Q: What does r²SCAN+U give for francium cerium silver chloride (Fr₂CeAgCl₆) [Fm3̄m]?
A: The energy above hull is 0.0 meV/atom and the density is 4.56 g/cm³.

Q: What does r²SCAN+rVV10 give for yttrium ruthenium antimonide (Y₆RuSb₂) [P6̄2m]?
A: The states at Fermi level with spin-orbit coupling is 0.55 per eV per atom.

Q: What does DFT (r2SCAN) give for intermetallic Hf₂TiAg [P4/mmm]?
A: The permittivity at 633 nm (ε1) is -12 and the permittivity at 633 nm (ε2) is 29.

Q: What does r²SCAN shifted to the HSE06 gap give for neptunium plutonium oxide (NpPuO₄) [R3̄m]?
A: The refractive index at 589 nm (across c) is 2.60 and the refractive index at 589 nm (along c) is 2.36.

Q: What does DFT (r2SCAN) give for intermetallic MnNi₃Al₄ [P4/mmm]?
A: The log moment slope with log volume is 1.78 and the hydrostatic bulk modulus is 137 GPa.

Task: estimate the DFT (r2SCAN) result for intermetallic SrIrCu₃ [Cmcm].
Answer: states at the Fermi level per eV per atom of its element (Sr 4d) 0.39, states at the Fermi level per eV per atom of its element (Ir 5d) 0.66 and states at the Fermi level per eV per atom of its element (Cu 3d) 0.11

Q: What does DFT (r2SCAN) give for intermetallic Ti₄W [P2₁/m]?
A: The resistivity times mean free path along worst axis is 19.9 ×10⁻¹⁶ Ω m².

Q: What does DFT (r2SCAN) give for Cs2AgF4 [I4/mmm]?
A: The bulk modulus is 36 GPa.

Task: estimate the DFT (r2SCAN) result for BaGe₂P₂ [P4₂mc].
Answer: elastic constant (C11) 113 GPa, elastic constant (C12) 17.6 GPa, elastic constant (C13) 30.7 GPa, elastic constant (C33) 101 GPa, elastic constant (C44) 34.8 GPa and elastic constant (C66) 24.9 GPa

Q: What does DFT (r2SCAN) give for Ag₂BaBSe₄ [I4̄2m]?
A: The bulk modulus is 53 GPa.

Q: What does DFT (r2SCAN) give for Sr3Ga3Si [C2/m]?
A: The mean interband ε2 from 800 to 2500 nm is 20.

Task: estimate the DFT (r2SCAN) result for lanthanum cobalt gallium sulfide (La₃CoGaS₇) [P6₃].
Answer: quadrupole coupling size (Co) 94.7 MHz, highest NQR line (Co) 19.9 MHz, field gradient Vzz (Ga) -0.69 ×10²¹ V/m², field gradient's asymmetry (Ga) 0.16, quadrupole coupling size (Ga) 2.84 MHz and highest NQR line (Ga) 1.43 MHz